According to PBEsol ΔSCF on r2SCAN geometries, Pd on Al's site in α-Al2O3 (R-3c) (charge +1, atom: Al with 6 O at 1.82 to 2.04 Å, 2.7 Å from the defect) (remark: such values missed their lab check, which had only other elements) has an Al 2p binding energy shift with respect to the pristine bulk of 0.65 eV.